We ran LAK with a full core hole on r2SCAN geometries on an O atom (neighbours Ga at 1.93 Å (which has 6 O), Ga at 2.02 Å (5 O), In at 2.22 Å (6 O), In at 2.23 Å (6 O); 3.0 Å from the defect) at an O vacancy (charge +2; the missing O was bonded to 2 In and 1 Ga; nearest metals Ga at 2.0 Å, In at 2.2 Å, In at 2.6 Å, In at 3.0 Å and Ga at 3.4 Å) in amorphous indium-gallium oxide (2:1 In:Ga) (remark: such values missed their lab check; a learned potential made the glass) and found that its O K-edge NEXAFS onset shift referenced to the same atom without the defect is -0.31 eV and its O K-edge XANES centroid shift (same atom, with defect minus without) is 0.26 eV.

When an O atom (neighbours Ga at 2.00 Å (which has 5 O), Zn at 2.10 Å (4 O), In at 2.14 Å (5 O), In at 2.43 Å (6 O); 1.91 Å from the defect) at an O vacancy (charge +2; the missing O was bonded to 2 In and 2 Ga; nearest metals Ga at 2.0 Å, Ga at 2.3 Å, In at 2.5 Å, In at 2.5 Å and Ga at 3.0 Å) in a-InGaZnO4 (cooling rate 3 K/ps) is calculated with r2SCAN with half a core hole (remark: such values missed their lab check; a learned potential made the glass), the O K-edge NEXAFS onset shift referenced to the same atom without the defect is 0.04 eV and the O K-edge XANES centroid shift (same atom, with defect minus without) is -0.12 eV.

When an O atom (neighbours In at 2.14 Å (which has 5 O), In at 2.15 Å (5 O), In at 2.26 Å (6 O), In at 2.40 Å (5 O); 2.37 Å from the defect) at an O vacancy (charge +2; the missing O was bonded to 4 In; nearest metals In at 2.1 Å, In at 2.2 Å, In at 2.5 Å, In at 2.6 Å and Zn at 3.4 Å) in In-Ga-Zn oxide (amorphous, 10:1:1 metal atomic ratio) is calculated with LAK with a full core hole on r2SCAN geometries (remark: such values missed their lab check; a learned potential made the glass), the O K-edge NEXAFS onset shift referenced to the same atom without the defect is -0.54 eV and the O K-edge XANES centroid shift (same atom, with defect minus without) is -0.18 eV.

We ran LAK with a full core hole on r2SCAN geometries on an O atom (neighbours Ga at 1.83 Å (which has 4 O), Ga at 1.86 Å (4 O), In at 2.27 Å (5 O); 3.31 Å from the defect) at an O vacancy (charge 0; the missing O was bonded to 3 Ga; nearest metals Ga at 1.7 Å, Ga at 2.2 Å, Ga at 2.2 Å, Ga at 3.4 Å and Ga at 3.5 Å) in amorphous indium-gallium oxide (1:5 In:Ga) (remark: such values missed their lab check; a learned potential made the glass; includes a lasting rearrangement of the glass) and found that its O K-edge NEXAFS onset shift referenced to the same atom without the defect is -0.52 eV and its O K-edge XANES centroid shift (same atom, with defect minus without) is -0.46 eV.

When the O atom (of those within 4 Å) whose 1s level changes most at an O vacancy (charge +2) in amorphous gallium-zinc oxide (2:1 Ga:Zn) is calculated with r2SCAN with half a core hole (remark: such values missed their lab check; a learned potential made the glass; some sites include a lasting rearrangement of the glass), the per-atom defect-induced shift of the O K-edge onset, averaged over the 9 O sites coordinated by 3 Ga is 0.29 eV, the E_onset(defect) − E_onset(defect-free) for the O K edge of the same atom, averaged over the 3 sites bound to 3 Ga and 1 Zn is -0.51 eV, the E_onset(defect) − E_onset(defect-free) for the O K edge of the same atom, averaged over the 3 sites bound to 1 Ga and 3 Zn is 0.08 eV, the shift in the centre of gravity of the O K-edge absorption with respect to the same atom in the absence of the defect, mean across 34 sites is -0.16 eV, the O K-edge absorption centroid shift relative to the same atom without the defect, minimum over 34 sites is -0.98 eV and the O K-edge absorption centroid shift relative to the same atom without the defect, maximum over 34 sites is 0.53 eV.

When an O atom (neighbours Zn at 1.97 Å (which has 3 O), Zn at 1.98 Å (4 O), Zn at 1.98 Å (3 O), Zn at 1.98 Å (4 O); 2.65 Å from the defect) at an O vacancy (charge 0; the missing O was bonded to 4 Zn; nearest metals Zn at 1.5 Å, Zn at 1.8 Å, Zn at 1.9 Å, Zn at 2.5 Å and Zn at 3.3 Å) in amorphous gallium-zinc oxide (1:5 Ga:Zn) is calculated with r2SCAN with a full core hole (remark: such values missed their lab check; a learned potential made the glass), the O K-edge NEXAFS onset shift referenced to the same atom without the defect is -0.10 eV and the O K-edge XANES centroid shift (same atom, with defect minus without) is 0.06 eV.

We ran r2SCAN with half a core hole on an O atom (neighbours Ga at 1.90 Å (which has 4 O), Ga at 1.90 Å (5 O), Ga at 2.12 Å (5 O), Zn at 2.14 Å (4 O); 3.09 Å from the defect) at an O vacancy (charge +2; the missing O was bonded to 3 Ga and 1 Zn; nearest metals Ga at 2.1 Å, Ga at 2.3 Å, Ga at 2.8 Å, Zn at 2.9 Å and Ga at 3.1 Å) in amorphous gallium-zinc oxide (5:1 Ga:Zn) (remark: such values missed their lab check; a learned potential made the glass; includes a lasting rearrangement of the glass) and found that its O K-edge NEXAFS onset shift referenced to the same atom without the defect is 0.19 eV and its O K-edge XANES centroid shift (same atom, with defect minus without) is 0.03 eV.

When an O atom (neighbours Zn at 1.85 Å (which has 3 O), Zn at 1.89 Å (4 O), Zn at 1.89 Å (4 O); 3.74 Å from the defect) at an O vacancy (charge 0; the missing O was bonded to 1 In and 3 Zn; nearest metals Zn at 1.8 Å, Zn at 1.9 Å, In at 2.2 Å, Zn at 2.8 Å and Zn at 3.4 Å) in amorphous indium-zinc oxide (1:3 In:Zn) is calculated with LAK with a full core hole on r2SCAN geometries (remark: such values missed their lab check; a learned potential made the glass), the O K-edge NEXAFS onset shift referenced to the same atom without the defect is -0.16 eV and the O K-edge XANES centroid shift (same atom, with defect minus without) is 0.08 eV.

We ran r2SCAN with half a core hole on an O atom (of a hydroxyl; neighbours Ga at 1.88 Å (which has 4 O), In at 2.14 Å (5 O); H at 1.007 Å; 1.01 Å from the defect) at interstitial H (charge +1; as a hydroxyl; nearest metals Ga at 2.4 Å, In at 2.7 Å, In at 2.7 Å, Ga at 3.0 Å and Zn at 3.3 Å) in In-Ga-Zn oxide (amorphous, 1:3:2 metal atomic ratio) (remark: such values missed their lab check; a learned potential made the glass) and found that its O K-edge NEXAFS onset shift referenced to the same atom without the defect is 1.80 eV and its O K-edge XANES centroid shift (same atom, with defect minus without) is 1.57 eV.

We ran LAK with a full core hole on r2SCAN geometries on an O atom (neighbours Ga at 1.88 Å (which has 5 O), In at 2.16 Å (5 O), In at 2.20 Å (5 O), Ga at 2.20 Å (5 O); 1.39 Å from the defect) at an O vacancy (charge 0; the missing O was bonded to 2 In and 2 Ga; nearest metals In at 1.8 Å, Ga at 2.1 Å, Ga at 2.1 Å, In at 2.6 Å and Ga at 3.3 Å) in amorphous In-Ga oxide (In:Ga = 1:2) (remark: such values missed their lab check; a learned potential made the glass) and found that its O K-edge NEXAFS onset shift referenced to the same atom without the defect is 0.55 eV and its O K-edge XANES centroid shift (same atom, with defect minus without) is -0.37 eV.

We ran r2SCAN with a full core hole on an O atom (neighbours Ga at 1.86 Å (which has 4 O), Ga at 1.89 Å (4 O), Zn at 1.96 Å (4 O); 3.16 Å from the defect) at an O vacancy (charge +2; the missing O was bonded to 2 Ga and 1 Zn; nearest metals Zn at 2.7 Å, Ga at 2.7 Å, Ga at 3.1 Å, Zn at 3.7 Å and Ga at 3.8 Å) in amorphous gallium-zinc oxide (1:1 Ga:Zn) (remark: such values missed their lab check; a learned potential made the glass) and found that its O K-edge NEXAFS onset shift referenced to the same atom without the defect is -0.27 eV and its O K-edge XANES centroid shift (same atom, with defect minus without) is -0.09 eV.

We ran LAK with a full core hole on r2SCAN geometries on a hydroxyl's O at interstitial H (charge +1) in In-Ga-Zn oxide (amorphous, 1:3:6 metal atomic ratio) (remark: such values missed their lab check; a learned potential made the glass; some sites aren't minima in HSE06; some sites include a lasting rearrangement of the glass) and found that its mean shift of the O K-edge absorption onset relative to the same atom in the defect-free structure (31 sites) is 1.85 eV, its O K-edge XANES onset shift vs. the same atom without the defect (min of 31 sites) is 0.60 eV, its chemical shift of the O K absorption edge onset relative to the same atom with no defect (top of the range over 31 sites) is 2.36 eV, its SD (1σ) of the shift in O K-edge XANES onset energy over 31 sites is 0.40 eV, its E_onset(defect) − E_onset(defect-free) for the O K edge of the same atom, averaged over the 7 sites bound to 1 Ga and 1 Zn is 1.64 eV and its E_onset(defect) − E_onset(defect-free) for the O K edge of the same atom, averaged over the 3 sites bound to 1 Ga and 2 Zn is 1.79 eV.